DFT results

| compound | symmetry | functional | avg. Bader vol. (Y) [Å3] | avg. Bader vol. (Fe) [Å3] | avg. Bader vol. (Si) [Å3] |
|---|---|---|---|---|---|
| YFe4Si | Cmmm | r²SCAN | 14.5 | 13.8 | 17.6 |